C5H5NS3 [P-1]
functional: r2SCAN+D3(BJ)
directionally averaged hole effective mass (harmonic mean): 3.624 m_0